According to DFT-r2SCAN, vanadium iridium boride (V2Ir6B) [Fm-3m, #225] has an energy of formation of -0.41 eV/atom. According to DFT-r2SCAN, cesium lead bismuth antimonide (Cs3Pb3BiSb2) [P3m1, #156] has an energy of formation of -0.43 eV/atom. According to DFT-r2SCAN, zirconium iron phosphide (ZrFe4P2) [P4_2/mnm, #136] (ISPIN = 1) has an energy of formation of -0.43 eV/atom. At the DFT-r2SCAN level, sodium magnesium ruthenium phosphide (NaMgRu2P2) [P4mm, #99] shows an energy of formation of -0.64 eV/atom. At the r2SCAN+U level, V2O3F4 [C2/c, #15] shows an energy of formation of -2.61 eV/atom. At the r2SCAN+rVV10 level, intermetallic RbCaBi [P4/nmm, #129] shows an energy of formation of -0.88 eV/atom. In experiments on CdSeO3 (phase not stated), the formation enthalpy is -137.5 kcal/mol (298 K). At the r2SCANh level, CdSeO3 (cadmium selenite) [Pnma, #62] shows an energy of formation of -1.11 eV/atom. According to r2SCAN+rVV10, RhPdAs [P4/nmm] has an energy of formation of -0.49 eV/atom. At the DFT-r2SCAN level, Ti2CoGa [F-43m] shows an energy of formation of -0.28 eV/atom. At the DFT-r2SCAN level, Na2AgBi [Cmcm] shows an energy of formation of -0.36 eV/atom. According to DFT-HSE06, LaTiO2N (lanthanum titanium oxynitride) [I2_12_12_1, #24] has an energy of formation of -2.84 eV/atom. According to r2SCAN+U, iron hafnium oxide (FeHfO3) [Cmcm, #63] has an energy of formation of -2.86 eV/atom.